At the r2SCAN level, LaGdZn₂As₂O₂ (P4mm, #99) shows a per-atom electron population of the occupied La(5d) states of 1.4, a band center ε_5d − E_VBM of occupied La states of -4.21 eV, a per-atom electron population of the occupied La(4f) states of 0.2, a band center ε_4f − E_VBM of occupied La states of -3.15 eV, a per-atom electron population of the occupied Gd(5d) states of 1.3 and a band center ε_5d − E_VBM of occupied Gd states of -4.23 eV.
According to r2SCAN, TlBa2TaO6 (I4/m) has an energy separation between the two highest valence bands of 0.00 eV.